Calculated properties

According to SevenNet-0+D3(BJ) (machine-learned potential), Cu substituting for Ga in zinc-blende GaAs (F-43m) (1 in 16) has a substitution energy E_sub of 1.34 eV.
At the GGA-PBEsol level, a (110)-oriented surface of triclinic WCuO4 (10.3 Å slab) (remark: not the ground state) shows a surface energy per unit area of 0.78 J m⁻².
At the vdW-DF level, Re2STe3 (P-1) shows a calculated lowest direct bandgap of 0.777 eV.
At the HSE level, a (110)-oriented surface of cubic OsCs2Cl6 (Fm-3m, No. 225) (10.8 Å slab) shows a net magnetic moment μ of 0.22 μ_B/atom.
According to r²SCAN, orthorhombic Hf2ScLu5N8 (Immm, No. 71) has a density of 11.47 g/cm^3, a mean nearest-neighbour distance of 2.294 angstrom, a unit-cell edge length a of 6.572 angstrom, a unit cell dimension b of 6.587 angstrom, a cell length c of 9.291 angstrom and an average distance d_avg from Sc to the 6 nearest atoms of 2.367 angstrom.
At the optB86b-vdW level, a (010)-oriented surface of orthorhombic CuPtLa2Mg4 (Amm2, No. 38) (10.8 Å slab) (remark: doubtful: it includes the strain energy of another functional's geometry) shows a surface energy per unit area of 1.11 J m⁻².
According to BEEF-vdW, a (101)-oriented surface of tetragonal AlRu3Ta2 (P4/mmm, No. 123) (11.8 Å slab) has an electronic density of states near the Fermi level (within about 0.2 eV) of 0.611 states/eV per atom.
At the rev-vdW-DF2 level, Se substituting for S (next to 1 Mo and 2 W) in a sheet of MoWS2Te2 (sublattice concentration 1/12) (remark: doubtful) shows a conduction band minimum below the vacuum level of 3.55 eV.
At the GGA-PBEsol level, ZrNbMn4 (P-3m1) shows a compression modulus of 223 GPa.
At the r²SCAN level, monoclinic La4Se3SO4 (Cm, No. 8) (remark: doubtful) shows an electron band mass of 0.46 m_e.
According to r²SCAN, a (100)-oriented surface of orthorhombic CuPdSc (Cmcm, No. 63) (4.2 Å slab) has an electronic density of states near the Fermi level (within about 0.2 eV) of 0.674 states/eV per atom.
At the GGA-PBEsol level, the (11-20) surface of PtNi3Cu2Al4 (P3m1) (8.0 Å film) shows an electronic density of states near the Fermi level (within about 0.2 eV) of 0.520 states/eV per atom.
At the GGA-PBEsol level, Ba2NiPtO6 (P3m1) shows a volume per atom of 14.1 Å³/atom.
At the r2SCAN+D3(BJ) level, Sb substituting for Se (site 1 of 4) in monoclinic W3TaS4Se4 (Cm, No. 8) (doped with 25% antimony) shows an electronic density of states near the Fermi level (within about 0.4 eV) of 0.229 states/eV per atom.
At the LDA level, a (110)-oriented surface of cubic RhRuNbSc (F-43m, No. 216) (6.7 Å slab) (remark: doubtful: it includes the strain energy of another functional's geometry) shows a surface energy per unit area of 2.26 J m⁻².
According to HSE12s+SOC, a (11-20) film of CaZrP2 (about 9 Å thick (on the ordered crystal's own axes), with Mg for the outermost Ca) has a calculated lowest direct bandgap of 0.182 eV.
According to r2SCAN+D3(BJ), a (001)-oriented surface of monoclinic ZnRh2La2 (C2/c, No. 15) (11.5 Å slab) has a surface energy per unit area of 1.57 J m⁻².
At the MGGAC level, cubic ordered Si0.5Sn0.5 (I213, No. 199) shows an electronic density of states near the Fermi level (within about 0.2 eV) of 0.220 states/eV per atom.
According to r²SCAN, a neutral Ag vacancy defect (site 1 of 3) in monoclinic Bi2Ag9Y (C2/m, No. 12) (cell size N_atoms = 36) has an average outward relaxation of the first-neighbor shell around the defect of -0.052 angstrom and a maximum atomic displacement in the host lattice of 0.073 angstrom.
At the GGA-PBEsol level, a (010)-oriented surface of orthorhombic CoMoNbTi (Imm2, No. 44) (6.4 Å slab) shows a surface energy per unit area of 2.50 J m⁻².
At the rVV10 level, a neutral S vacancy defect (site 2 of 3) in hexagonal MoW3S6Se2 (P-6m2, No. 187) (36-site supercell, all Δμ = 0 relative to the elemental phases) shows an E_f of 3.25 eV.
According to PET-OMAD-S (machine-learned potential), Nb substituting for Hf in cubic Cu4IrHf (F-43m, No. 216) (sublattice concentration 1/4) has a substitution energy E_sub of 0.85 eV.
According to r²SCAN, double perovskite RhZnLa2O6 has a largest local magnetic moment (spin contribution) of 0.565 Bohr magnetons.
At the PET-OMat-S (machine-learned potential) level, a neutral H interstitial defect in tetragonal HgCu2O4 (I41/amd, No. 141) (28-site supercell, all Δμ = 0 relative to the elemental phases) shows an E_f of -1.22 eV.